[r²SCAN+rVV10] Ti5Sn3 (space group P6_3/mcm): hyperbolic bandwidth = 0.00 eV, C* (CIE L*C*h) = 10, L* value = 76, CIELAB a* = 0.00, colour coordinate b* = 10, smallest principal value of ħω_p = 1.76 eV
[r²SCAN] Nb8RhSi2Sb4 (space group I-42m): hyperbolic bandwidth = 0.00 eV, C* (CIE L*C*h) = 4, L* value = 78, CIELAB a* = 2, colour coordinate b* = 3, smallest principal value of ħω_p = 2.76 eV
[r²SCAN] LaCo2B2 (space group I4/mmm): hyperbolic bandwidth = 0.00 eV, C* (CIE L*C*h) = 7, L* value = 74, CIELAB a* = 1, colour coordinate b* = 7, smallest principal value of ħω_p = 3.58 eV
[r²SCAN] Zr6N5 (space group C2/m): hyperbolic bandwidth = 0.00 eV, C* (CIE L*C*h) = 4, L* value = 87, CIELAB a* = -1, colour coordinate b* = 4, smallest principal value of ħω_p = 3.33 eV
[r²SCAN] LaFe2Ge2 (space group I4/mmm): hyperbolic bandwidth = 0.00 eV, C* (CIE L*C*h) = 4, L* value = 73, CIELAB a* = 0.00, colour coordinate b* = 4, smallest principal value of ħω_p = 3.49 eV
[r²SCAN] Zr5C4 (space group R-3m): hyperbolic bandwidth = 0.00 eV, C* (CIE L*C*h) = 8, L* value = 72, CIELAB a* = 5, colour coordinate b* = -5.7, smallest principal value of ħω_p = 2.00 eV
[r²SCAN] Sc3Sb2Se (space group C2/m): hyperbolic bandwidth = 0.00 eV, C* (CIE L*C*h) = 2, L* value = 68, CIELAB a* = 1, colour coordinate b* = -2, smallest principal value of ħω_p = 3.67 eV
[r²SCAN] CdSbP (space group R3m): hyperbolic bandwidth = 0.00 eV, C* (CIE L*C*h) = 8, L* value = 84, CIELAB a* = -3, colour coordinate b* = 8, smallest principal value of ħω_p = 6.27 eV